First-principles data

Compound	Theory	Result
film of Bi₂S₃(100) on cubic ZnS(110)	r2SCAN+rVV10 with HSE06 band edges	VBO (Bi₂S₃ relative to ZnS) 0.0350 eV; CBO (Bi₂S₃ relative to ZnS) -1.74 eV
film of Ca₃SnO(110) on CuAlTe₂(110)	r2SCAN+rVV10 with HSE06 band edges	VBO (Ca₃SnO relative to CuAlTe₂) 1.29 eV; CBO (Ca₃SnO relative to CuAlTe₂) -0.576 eV
film of Rb₂S(110) on trigonal SiO₂(011̄1), coincidence cell 2	r2SCAN+rVV10 with HSE06 band edges	VBO (Rb₂S relative to SiO₂) 5.25 eV; CBO (Rb₂S relative to SiO₂) 0.346 eV
film of Sr₂Sn(001) on Ba₃As₂O₈(011̄2)	r2SCAN+rVV10 with HSE06 band edges	VBO (Sr₂Sn relative to Ba₃As₂O₈) 5.33 eV; CBO (Sr₂Sn relative to Ba₃As₂O₈) -0.407 eV
film of AlInP₂(100) [zincblende (110)] on SnSe(100) [Pnma]	r2SCAN+rVV10 with HSE06 band edges	VBO (AlInP₂ relative to SnSe) -0.719 eV; CBO (AlInP₂ relative to SnSe) 0.485 eV
R3m InSe(0001) on Fm-3m Na2S(111)	r2SCAN+rVV10 with HSE06 band edges	VBO (InSe relative to Na₂S) -0.538 eV; CBO (InSe relative to Na₂S) -3.00 eV
film of rhombohedral Ga₂O₃(011̄2) on Y₂MoO₆(010)	r2SCAN+rVV10 with HSE06 band edges	VBO (Ga₂O₃ relative to Y₂MoO₆) -0.343 eV; CBO (Ga₂O₃ relative to Y₂MoO₆) 0.961 eV
film of NaF(100) on hexagonal MoTe₂(0001)	r2SCAN+rVV10 with HSE06 band edges	VBO (NaF relative to MoTe₂) -3.11 eV; CBO (NaF relative to MoTe₂) 4.52 eV